Computed values

r2SCAN molecular dynamics run on O₂Si, Si primary knock-on atom (PKA), α-quartz structure, bonded to 4 O, 180-atom cell at 0 K, kicked about 3° off the line of one of its bonds, away from that neighbour, 66° from pointing at a bonded neighbour, 68° from the c axis, on a line that passes 1.4 Å from the Si atom 4.7 Å ahead finished: maximum displacement of the primary knock-on atom after a recoil of 35.7 eV = 4.73 Å, maximum displacement of the primary knock-on atom after a recoil of 39.1 eV = 5.22 Å, maximum displacement of the primary knock-on atom after a recoil of 42.8 eV = 5.50 Å
r2SCAN molecular dynamics run on cubic Si [Fd3̄m], Si primary knock-on atom (PKA), bonded to 4 Si, 144-atom cell at 0 K, kicked about 3° off [311], 32° from pointing at a bonded neighbour, on a line that passes 1.2 Å from the Si atom 2.0 Å ahead finished: maximum displacement of the primary knock-on atom after a recoil of 20.6 eV = 3.90 Å, maximum displacement of the primary knock-on atom after a recoil of 22.6 eV = 4.82 Å, maximum displacement of the primary knock-on atom after a recoil of 24.8 eV = 6.02 Å